First-principles data

When Ba2ScNbO6 (space group P4/mmm) (+0.5% uniaxial strain along [110]) is calculated with DFT (PBE), the strain-induced change in total energy is 0.227 meV/atom and the tension-positive uniaxial stress is 1.175 GPa.

When Cu2CdSnO4 (space group C2/m, #12) ((100)-plane biaxial strain: -1.2%) is calculated with PBE+D3, the strain-induced change in total energy is 2.022 meV/atom and the mean in-plane stress σ_∥ (positive = tensile) is -1.901 GPa.

When Ga4PAs2Sb (space group Pm) (-1.2% biaxial strain in the (001) plane) is calculated with GFN1-xTB (tight binding), the strain-induced change in total energy is 2.603 meV/atom and the mean in-plane stress σ_∥ (positive = tensile) is -1.417 GPa.

We ran PET-OMAD-S (machine-learned potential) on a sheet of Ta2PdS6 (+0.5% biaxial strain in its plane) and found that its strain-induced change in total energy is 0.556 meV/atom and its mean normal membrane stress (tension positive) is 0.546 N/m.

When FeCoB2 (space group P21/m, #11) (+3% strain along [100], no Poisson relaxation) is calculated with PET-OMat-S (machine-learned potential), the strain-induced change in total energy is 9.659 meV/atom and the tension-positive uniaxial stress is 12.62 GPa.

We ran PET-MAD-S 1.6 (machine-learned potential) on ZrBeSi (space group P63/mmc) (-3% biaxial strain in the (11-20) plane, other dimensions held) and found that its strain-induced change in total energy is 28.96 meV/atom and its mean in-plane stress σ_∥ (positive = tensile) is -11.33 GPa.

We ran rev-vdW-DF2 on Sn3CdO4 (space group C2/m, #12) ((001)-plane biaxial strain: +3.6%) and found that its strain-induced change in total energy is 14.88 meV/atom and its mean in-plane stress σ_∥ (positive = tensile) is 3.806 GPa.

We ran SevenNet-l3i5+D3(BJ) (machine-learned potential) on Ga2SiO5 (space group Pnnm, #58) ((010)-plane biaxial strain: -0.5%) and found that its strain-induced change in total energy is 0.443 meV/atom and its mean in-plane stress σ_∥ (positive = tensile) is -1.206 GPa.